DFT results

Task: estimate the transition-state theory on optB88-vdW//r2SCAN+rVV10 result for the reaction RuEt(CO)2* + H2 → RuH(CO)2* + C2H6 on Cu2O(100) with 5.6 bridging OH per nm² (a model of copper's native oxide), carrying the product of O-H* + RuCpEt(CO)2 → O-RuEt(CO)2* + CpH (1.43 nm² cell, gas at 10 Pa) (remark: not checked against measurements; a higher saddle may lie on the way; the path was followed in a higher electronic state; the precursor's own reaction is doubtful).
Answer: Arrhenius activation energy referenced to the adsorbed state at 250 °C 1.18 eV, common logarithm of the forward reaction rate coefficient (per second, from the adsorbed state) at 250 °C -1.1 and log10 of the fraction of impinging molecules that react at 250 °C -13.9

Task: estimate the rev-vdW-DF2//r2SCAN+rVV10 result for H2O adsorbed on a full inhibitor layer of aniline (bound by aniline → C6H6N* + H*; 4.5 per nm²) on bare C54-TiSi2(001) slab (simulation cell cross-section 1.57 nm²) (remark: r2SCAN+rVV10 missed its lab check on layers' densities and losses; the slab has a lower form).
Answer: adsorption energy for molecular (undissociated) adsorption, negative if favorable -0.74 eV

Task: estimate the r2SCAN+rVV10 result for Mo(CO)6 adsorbed on a full inhibitor layer of diethyl sulfide (bound by Et2S → C2H5S* + C2H5*; 2.6 per nm²) on pristine Mo(110) (simulation cell cross-section 1.54 nm²).
Answer: minimum C(molecule)–H(inhibitor) distance 2.74 Å, z-position of the precursor Mo relative to the top heavy atom of the undisturbed layer 2.3 Å and adsorbate net charge from Bader analysis -0.12 e

Q: What does r2SCAN+rVV10 give for the reaction Mo(NMe2)3* + H2 → MoH(NMe2)2* + HNMe2 on β-Si3N4(0001) with 6.0 OH and 6.0 NH per nm², carrying the product of O-H* + Mo(NMe2)4 → O-Mo(NMe2)3* + HNMe2 (simulation cell cross-section 1.50 nm²) (remark: the precursor's own reaction is doubtful; the slab has a lower form)?
A: The length of the new Mo-H bond in the product is 1.72 Å.

Q: What does transition-state theory on optB88-vdW//r2SCAN+rVV10 (no better than guessing on published processes) give for the initial uptake of Mo(CO)6 with no inhibitor on bare Mo(110) versus chlorinated monoclinic HfO2(-111), with 2.3 terminal Cl and 6.9 bridging Cl per nm² (precursor gas at 10 Pa) (remark: r2SCAN+rVV10 missed its lab check on sticking probabilities; first steps on ideal surfaces, not a film's selectivity; this approach missed its lab check on selectivity; uptake on Mo(110) may be too high)?
A: The log10 relative uptake rate of Mo(110) with respect to the chlorinated surface of HfO2 at 150 °C is 13.9, the log10 relative uptake rate of Mo(110) with respect to the chlorinated surface of HfO2 at 250 °C is 11.8 and the log10 relative uptake rate of Mo(110) with respect to the chlorinated surface of HfO2 at 350 °C is 10.3.

Q: What does transition-state theory on optB88-vdW//r2SCAN+rVV10 give for the reaction MoOF3* + H2 → MoHOF2* + HF on amorphous HfO2 with 6.7 OH per nm² plus the O-MoOF3* groups left by O-H* + MoOF4 → O-MoOF3* + HF (1.19 nm² surface unit cell, gas-phase pressure of 10 Pa) (remark: not checked against measurements; one patch of a glass that a learned potential made; the precursor's own reaction is doubtful; with estimated vibrations)?
A: The EA (Arrhenius) for volatile product desorption at 250 °C is 0.52 eV and the 250 °C desorption rate constant of the gaseous product, as log10(k/s⁻¹) is 11.2.

Q: What does transition-state theory on rev-vdW-DF2//r2SCAN+rVV10 give for the reaction [C6H5N]H* + Hf(OiPr)4 → [C6H5N]Hf(OiPr)3* + iPrOH (Hf(OiPr)4 = tetraisopropoxohafnium) at a full inhibitor layer of aniline (bound by aniline → C6H6N* + ½ H2; 2.7 per nm²) on pristine W(110) (1.48 nm² surface unit cell, gas-phase pressure of 10 Pa) (remark: not checked against measurements; the separated products may be too high; with estimated vibrations)?
A: The EA (Arrhenius) for volatile product desorption at 250 °C is 0.88 eV and the 250 °C desorption rate constant of the gaseous product, as log10(k/s⁻¹) is 8.3.

Q: What does transition-state theory on HSE06-D3(BJ)//r2SCAN+rVV10 give for H2 adsorbed on Si(100)-(2×1), with one H on each dimer atom, carrying the product of Ru(PhEt)(Et-chd) → Ru(PhEt)* + Et-chd (1.18 nm² surface unit cell, gas-phase pressure of 10 Pa) (remark: not checked against measurements; the precursor's own reaction is doubtful)?
A: The log10 of the equilibrium site occupancy (fraction of sites) by the intact molecule at 250 °C, neglecting reactions is -7.0.

Task: estimate the optB88-vdW//r2SCAN+rVV10 result for the reaction Ru(tmm)(CO)3 → C7H5O3Ru* + H* (by C-H scission; Ru(tmm)(CO)3 = tricarbonyl(trimethylenemethane)ruthenium) at a full inhibitor layer of FC6H4NH2 (bound by FC6H4NH2 → C6H5NF* + ½ H2; 2.5 per nm²) on pristine Ru(0001) (simulation cell cross-section 1.57 nm²) (remark: not checked against measurements; the top may be a constrained point on the way into the layer).
Answer: apparent activation energy relative to the separated reactants 0.77 eV and change in transition-state energy on inhibition, inhibited minus uninhibited, most favourable site on each surface 3.49 eV

Q: What does transition-state theory on r2SCAN+rVV10 give for the reaction [C4H10Si]H* + MoCl5 → [C4H10Si]MoCl4* + HCl at a full inhibitor layer of butylsilane (bound by SiH3(nBu) → SiC4H11* + ½ H2; 5.6 per nm²) on pristine TiN(100) (1.78 nm² surface unit cell, gas-phase pressure of 10 Pa) (remark: not checked against measurements; a higher saddle may lie on the way; an unconfirmed saddle; other bonds change too; with estimated vibrations)?
A: The log₁₀ of the Arrhenius prefactor for the surface reaction starting from the adsorbed state, in s⁻¹, at 400 °C is 10.8.

Task: estimate the optB88-vdW//r2SCAN+rVV10 result for the reaction Si(nPr)(OMe)3 → C6H15O3Si* + H* (by C-H scission, on the surface's metal atoms; Si(nPr)(OMe)3 = trimethoxy(propyl)silane) on bare cubic TaN(100), distorted (simulation cell cross-section 1.54 nm²) (remark: r2SCAN+rVV10 missed its lab check on barriers; a structure isn't fully relaxed; its electronic state is in doubt; the ideal slab's distortion is peculiar to this cell).
Answer: reaction barrier from the adsorbed state 1.34 eV and apparent activation energy relative to the separated reactants -1.69 eV

Q: What does rev-vdW-DF2//r2SCAN+rVV10 give for the reaction Ru(EtCp)2 → C14H17Ru* + H* (by C-H scission; Ru(EtCp)2 = bis(ethylcyclopentadienyl)ruthenium) at a full inhibitor layer of butylsilane (bound by SiH3(nBu) → SiC4H11* + ½ H2; 6.1 per nm²), less one molecule per cell, on pristine Cu(111) (simulation cell cross-section 1.48 nm²) (remark: not checked against measurements; a product has no bond to the surface, and might desorb)?
A: The adsorbed-product state energy with respect to the isolated reactants is 1.40 eV.

Q: What does transition-state theory on rev-vdW-DF2//r2SCAN+rVV10 give for butanethiol adsorbed on bare NiAl(110) (0.92 nm² cell) (remark: not checked against measurements)?
A: The Arrhenius activation energy of molecular desorption at 250 °C is 0.73 eV, the base-10 logarithm of the rate constant for desorption of the intact molecule in s⁻¹ at 150 °C is 8.9, the base-10 logarithm of the rate constant for desorption of the intact molecule in s⁻¹ at 250 °C is 10.6, the base-10 logarithm of the rate constant for desorption of the intact molecule in s⁻¹ at 350 °C is 11.7 and the base-10 logarithm of the rate constant for desorption of the intact molecule in s⁻¹ at 450 °C is 12.5.

Task: estimate the r2SCAN+rVV10 result for the reaction [C6H5N]H* + Ru(EtCp)2 → [C6H5N]Ru(EtCp)* + EtCpH (Ru(EtCp)2 = bis(ethylcyclopentadienyl)ruthenium) at a full inhibitor layer of aniline (bound by aniline + OH* → C6H6N* + H2O; 4.3 per nm²), less one molecule per cell, on a-InGaZnO4 with a surface OH coverage of 6.9 per nm² (simulation cell cross-section 1.16 nm²) (remark: not checked against measurements; a higher saddle may lie on the way; one patch of a glass that a learned potential made; the slab has a lower form).
Answer: apparent activation energy relative to the separated reactants 3.40 eV

Task: estimate the transition-state theory on ωB97M-V//r2SCAN+rVV10 result for the reaction O-H* + Ru(EtCp)(dmpd) → O-Ru(dmpd)* + EtCpH (Ru(EtCp)(dmpd) = (2,4-dimethylpentadienyl)(ethylcyclopentadienyl)ruthenium) on methylated amorphous SiO2 with 2.8 Si-CH3/nm² and 1.4 OH/nm² (model of SiOCH) (1.45 nm² surface unit cell, gas-phase pressure of 10 Pa) (remark: r2SCAN+rVV10 missed its lab check on sticking probabilities; one patch of a glass that a learned potential made; the slab may have a lower form).
Answer: common logarithm of the net per-site reaction rate in s⁻¹ at 150 °C, competition from other reactions ignored -19.0, common logarithm of the net per-site reaction rate in s⁻¹ at 250 °C, competition from other reactions ignored -14.6, common logarithm of the net per-site reaction rate in s⁻¹ at 350 °C, competition from other reactions ignored -11.7 and common logarithm of the net per-site reaction rate in s⁻¹ at 450 °C, competition from other reactions ignored -9.9

Task: estimate the transition-state theory on optB88-vdW//r2SCAN+rVV10 result for the reaction [C4H9S]* + HfCl4 → Cl* + [C4H9S]HfCl3 at a full inhibitor layer of butanethiol (bound by BuSH → C4H9S* + ½ H2; 7.0 per nm²) on bare Rh(111) (0.99 nm² cell, gas at 10 Pa) (remark: not checked against measurements; an inhibitor lifts off the surface, over an unknown barrier; from a constrained structure, not a true saddle; its electronic state is in doubt; r2SCAN+rVV10's magnetism here may be an artefact; the final products' energy is unknown; with estimated vibrations).
Answer: common logarithm of the net per-site reaction rate in s⁻¹ at 150 °C, competition from other reactions ignored -39.0, common logarithm of the net per-site reaction rate in s⁻¹ at 250 °C, competition from other reactions ignored -31.7 and common logarithm of the net per-site reaction rate in s⁻¹ at 350 °C, competition from other reactions ignored -26.7